First-principles data

At the PBEsol level, TaNb3Co8 (space group P3m1, no. 156) (non-spin-polarized) shows a density of states within about 0.4 eV of the Fermi energy of 1.482 states/eV per atom and an energy relative to the ferromagnetically initialized state of 0.75 meV per Co atom.
According to CHGNet 0.3.0+D3(BJ) (machine-learned potential), CdZnSe2 (space group P3m1, no. 156) has a cell volume per atom of 25.5 Å^3/atom.